DFT (PBEsol) run on adsorbed silver cluster of 2 atoms on the clean Ta-terminated θ-TaN(0001) surface, lowest-energy flat-lying configuration finished: shortest Ag-Ag bond length in the cluster = 2.92 Å, shortest distance to a surface Ta atom = 2.76 Å, cluster net charge from Bader analysis = -0.74 e, net Hirshfeld spin moment of the cluster = 0.0 Bohr magnetons, metal–support adhesion energy of the whole cluster, with the free cluster held in its adsorbed shape (positive if bound) = 5.22 eV